Computed values

When Sr2CaIrO6 (I4/m) is calculated with r2SCAN, the avg. Bader charge (Sr) is 1.64 e, the avg. Bader charge (Ca) is 1.56 e, the avg. Bader charge (Ir) is 2.31 e and the avg. Bader charge (O) is -1.19 e.
We ran r2SCAN+rVV10 on NaBa₂AcTe₄ (P2/m) and found that its principal component of the electric field gradient at the sodium site is 0.096 ×10²¹ V/m², its (Vxx − Vyy)/Vzz at the Na site is 0.30, its absolute value of the nuclear quadrupole coupling constant of sodium is 0.242 MHz, its position of the highest-frequency peak in the sodium NQR spectrum is 0.123 MHz, its principal component of the electric field gradient at the actinium site is -10.0 ×10²¹ V/m² and its (Vxx − Vyy)/Vzz at the Ac site is 0.42.
When C4H20MnN2O10S2 (P-1) is calculated with r2SCAN+U+rVV10 shifted to the HSE06 gap, the n∞ is 1.61, the high-frequency dielectric constant is 2.58, the refractive index at 589 nm is 1.62, the birefringence Δn at long wavelengths is 0.052, the birefringence at 589 nm is 0.055 and the Abbe number is 61.
We ran r2SCAN on YInSnCl6 (P312) and found that its bandgap (r2SCAN, SOC not included) is 3.56 eV.
When Ca₄ZrTi₃Ge₄O₂₀ (P1̄) is calculated with r2SCAN, the Pugh's ductility index (B/G) is 1.87, the longitudinal elastic wave velocity (vl) is 6.87 km s⁻¹, the shear-wave speed cs is 3.84 km s⁻¹, the average elastic wave velocity vm is 4.27 km s⁻¹, the Debye temperature (ΘD) is 550 K and the κ_min is 1.5 W/mK.
We ran r2SCAN on CaHf₂WO₈ (Cmmm) and found that its energy separation between the two highest valence bands is 0.38 eV.
We ran r2SCAN+U on CaFeGe2O6 (C2/c) and found that its ∂Eg/∂p is -9.8 meV/GPa, its theoretical volumetric deformation potential of the energy gap is 1.04 eV, its theoretical logarithmic volume derivative of the minimum direct bandgap is 1.02 eV, its volume dependence of the magnetic moment, ∂ln m/∂ln V is 0.02 and its bulk modulus of elasticity is 106 GPa.
We ran r2SCAN+rVV10 on RbLi₃Np₂S₆ (C2/m) and found that its mh* along b is 0.81 m_e and its hole effective mass along the a axis is 4.2 m_e.